Within DFT (r2SCAN), InPd2Sc3 (P4/mmm, #123) is found to have a principal EFG component V_zz at the Pd site of 2.11 ×10²¹ V/m², an electric field gradient asymmetry η at the palladium nucleus of 0.00, a Pd quadrupolar coupling constant C_Q (absolute value) of 33.7 MHz, a highest NQR transition frequency for Pd of 10.1 MHz, a principal EFG component V_zz at the In site of -7.41 ×10²¹ V/m² and an electric field gradient asymmetry η at the indium nucleus of 0.00.
Within DFT (r2SCAN), CaPt6Ga4 (P-6m2) is found to have a principal EFG component V_zz at the Ca site of -1.86 ×10²¹ V/m², an electric field gradient asymmetry η at the calcium nucleus of 0.00, a Ca quadrupolar coupling constant C_Q (absolute value) of 1.83 MHz and a highest NQR transition frequency for Ca of 0.392 MHz.
Within r2SCAN+U, CrAsO4 (Cmmm) is found to have an occupation n_3d per Cr atom of 4.1, an occupied Cr 3d band center relative to the valence band maximum of -2.47 eV, an occupation n_4s per As atom of 0.7, an occupied As 4s band center relative to the valence band maximum of -10.93 eV, an occupation n_4p per As atom of 1.2 and an occupied As 4p band center relative to the valence band maximum of -6.92 eV.
Ba2K14O9 (P-3, #147) was studied in DFT (r2SCAN), where its VB1–VB2 splitting equals 0.00 eV.
Pd12TiHf3 (P4/mmm, #123) was studied in DFT (r2SCAN), where its density of states at the Fermi energy equals 0.15 per eV per atom.
Be2LiK2F7 (P-421m, #113) was studied in DFT (r2SCAN), where its electron effective mass equals 0.65 m_0.
Within DFT (r2SCAN), Al2Au6Ag (C2/m, #12) is found to have a principal EFG component V_zz at the Ag site of -5.57 ×10²¹ V/m², an electric field gradient asymmetry η at the silver nucleus of 0.35, a principal EFG component V_zz at the Al site of 1.18 ×10²¹ V/m², an electric field gradient asymmetry η at the aluminum nucleus of 0.08, an Al quadrupolar coupling constant C_Q (absolute value) of 4.18 MHz and a highest NQR transition frequency for Al of 1.25 MHz.
C34H32CoN6O6 (P-1, #2) was studied in r2SCAN+rVV10, where its opposite-spin valence band edge below the VBM equals 0.26 eV and its E_CBM(opposite spin) − E_CBM equals 0.00 eV.
Within DFT (r2SCAN), MnMoNb6 (I4/mmm, #139) is found to have a magnetic moment per atom of 0.00 μ_B/atom.
Within DFT (r2SCAN), Ga2CuNi3 (P-3m1, #164) is found to have a L* value of 77, a colour parameter a* of 0.00, a b* value of 12 and a CIELAB chroma C* of 12.
Within DFT (r2SCAN), BiPt2Te (P-6m2, #187) is found to have a resistivity × MFP, worst axis of 12.1 ×10⁻¹⁶ Ω m².
Cu6Ba2As3 (P-62m, #189) was studied in DFT (r2SCAN), where its Cu–As nearest-neighbor distance equals 2.38 Å and its Ba–As nearest-neighbor distance equals 3.38 Å.
Within DFT (r2SCAN), IrRh5Nb4 (P-1, #2) is found to have an ε″ (interband, 0.5 eV) of 111, an ε″ (interband, 0.75 eV) of 71, an ε″ (interband, 1 eV) of 59, an ε″ (interband, 1.25 eV) of 47, an ε″ (interband, 1.5 eV) of 41 and an ε″ (interband, 2 eV) of 33.
Within r2SCAN shifted to the HSE06 gap, ZnLiRbSe2 (I-4m2, #119) is found to have an E_onset (direct absorption, α = 1/μm) of 2.95 eV, a computed onset energy in excess of the band gap E_g of 0.03 eV, an E_onset (direct absorption, α = 10/μm) of 3.80 eV, an absorption coefficient at 589 nm from direct transitions of 0.00 per μm and a maximum theoretical PV efficiency for a 0.5-micrometer-thick absorber (direct absorption only) of 5.1 %.
C6H6ClO2PSn (P-1, #2) was studied in r2SCAN+rVV10, where its bulk modulus divided by modulus of rigidity equals 2.24, its longitudinal acoustic velocity equals 3.18 km/s, its shear wave velocity equals 1.68 km/s, its average sound velocity equals 1.88 km/s, its Debye temperature θ_D equals 244 K and its minimum phonon thermal conductivity equals 0.69 W/(m K).
Within r2SCAN+rVV10, C11H19NO4 (P1, #1) is found to have a single-crystal elastic constant C11 of 25.4 GPa, a single-crystal elastic constant C12 of 16.9 GPa, a single-crystal elastic constant C13 of 6.6 GPa, a single-crystal elastic constant C22 of 23.9 GPa, a single-crystal elastic constant C23 of 9.8 GPa and a single-crystal elastic constant C33 of 18.9 GPa.
K2NaO8 (P-1, #2) was studied in DFT (r2SCAN), where its hole effective density of states (Nv) at 300 K equals 2.7e+20 cm^-3, its energy offset ΔE to the next same-spin valence band equals 0.08 eV and its energy offset to the valence-band maximum of the other spin channel equals 0.60 eV.
Within DFT (r2SCAN), NiCo2MgC (P4/mmm, #123) is found to have a magnetic moment per atom of 0.00 μ_B/atom.
Ru4RhAl5 (P4/mmm) was studied in DFT (r2SCAN), where its E_form equals -0.82 eV atom⁻¹.
Within r2SCAN+rVV10, Ba2GeSe2S2 (P21/m, #11) is found to have a compression modulus of 31 GPa.
Within r2SCAN+U+rVV10, VMnTlCl6 (C2, #5) is found to have a principal EFG component V_zz at the Tl site of -5.13 ×10²¹ V/m², an electric field gradient asymmetry η at the thallium nucleus of 0.18, a principal EFG component V_zz at the Mn site of 0.64 ×10²¹ V/m², an electric field gradient asymmetry η at the manganese nucleus of 0.77, a Mn quadrupolar coupling constant C_Q (absolute value) of 5.10 MHz and a highest NQR transition frequency for Mn of 1.40 MHz.
Within r2SCAN+rVV10 shifted to the HSE06 gap, PaK2Te3 (C2/m, #12) is found to have a computed onset energy in excess of the band gap E_g of 0.43 eV, an E_onset (direct absorption, α = 10/μm) of 3.90 eV, an absorption coefficient at 589 nm from direct transitions of 0.00 per μm and a maximum theoretical PV efficiency for a 0.5-micrometer-thick absorber (direct absorption only) of 4.3 %.
Within DFT (r2SCAN), MnTi4Hf (C2/m, #12) is found to have a single-crystal elastic constant C46 of -9.1 GPa.
PaIBr2 (Imm2, #44) was studied in r2SCAN+rVV10, where its distance to the convex hull equals 64 meV atom⁻¹, its cohesion energy equals 4.22 eV atom⁻¹, its density ρ equals 5.92 g cm⁻³ and its formation energy E_f calculated with spin–orbit coupling (SOC) equals -1.373 eV atom⁻¹.